Calculated properties

- alpha-VTeO₄: r2SCAN+U+rVV10 average on-site plus induced spin moment μ_s per V 1 Bohr magnetons
- La₃FeGaS₇ (P6₃): DFT (r2SCAN) average on-site plus induced spin moment μ_s per Fe 3.88 Bohr magnetons
- FeSO4 (Pnma): r2SCAN+U average on-site plus induced spin moment μ_s per Fe 4 Bohr magnetons
- K₂CuP₂O₇ (P-42₁m): r2SCAN+U average on-site plus induced spin moment μ_s per Cu 1 Bohr magnetons
- TlTiF4 (C2/c): r2SCAN+U average on-site plus induced spin moment μ_s per Ti 1 Bohr magnetons
- ruthenium tribromide (P6₃/mcm): DFT (r2SCAN) average on-site plus induced spin moment μ_s per Ru 0.25 Bohr magnetons
- Y₂CuO₄ (Cmce): DFT (r2SCAN) average on-site plus induced spin moment μ_s per Cu 0.64 Bohr magnetons
- V₂NiRh₅ (I4/mmm): DFT (r2SCAN) average on-site plus induced spin moment μ_s per Ni 0.72 Bohr magnetons
- Hf₃Mn₃Ge₂Si (P-62m): DFT (r2SCAN) average on-site plus induced spin moment μ_s per Mn 2.7 Bohr magnetons
- BaAg₂OsBr₈ (P-1): r2SCAN+rVV10 average on-site plus induced spin moment μ_s per Os 2 Bohr magnetons
- MnPd3O8 (R-3m): DFT (r2SCAN) average on-site plus induced spin moment μ_s per Mn 3 Bohr magnetons
- galaxite (manganese(II) aluminate): DFT (r2SCAN) average on-site plus induced spin moment μ_s per Mn 4.97 Bohr magnetons
- NaMnCrF6 (P321): r2SCAN+U average on-site plus induced spin moment μ_s per Mn 5 Bohr magnetons
- CoGaAlO₄ (P4₁22): r2SCAN+U average on-site plus induced spin moment μ_s per Co 3 Bohr magnetons
- NbVCo (Imma): DFT (r2SCAN) average on-site plus induced spin moment μ_s per Co 0.75 Bohr magnetons
- FrFePO₄·6H₂O (Imm2): r2SCAN+U average on-site plus induced spin moment μ_s per Fe 4 Bohr magnetons